Calculated properties

Pt diffusion in bulk Ir by RPBE (remark: the same calculation in r2SCAN missed its lab check) → vacancy-mediated migration barrier of substitutional Pt on Ir sites, as an Pt–vacancy pair 2.49 eV